formula	case	theory	remark	Hf 4f7/2 core-level binding energy (CLBE, from the surface's pre-adsorption vacuum level, aligned to one measured peak) [eV]
bare, unpassivated (-111) surface of the monoclinic polymorph of HfO2	surface Hf atom (bonded to 6 O, and to N of the adsorbate; 0.9 Å below the adsorbate-free surface's top heavy atom) beside reacted SiH2(NHtBu)2 (split into C4H12NSi (on Hf and O) and C4H10N (on Hf)), θ = 0.76 nm⁻²	HSE06 ΔSCF on r2SCAN+rVV10 geometries	its lab check passed, but had no case like this; its calibration, in a metal, may not carry over; other products may be lower; less sure for a transition metal in a compound	21.84